formula & case & method & remark & charge state stable throughout the band gap of Si0.75Ge0.25 [e] \\
\hline
Si dangling bond (backed by three O) with added F near the interface of SiO2 on Si0.75Ge0.25(001) strained to Si & 3.6 Å into the amorphous SiO2 from interface 2 & hybrid DFT (HSE06) & one site in one model; shallow levels aren't counted; a lower structure may be missing & 0.00 \\